DFT results

PbNiCoCd [F-43m, #216]
functional: hybrid DFT (HSE06)
volume: 16.9 Å³/atom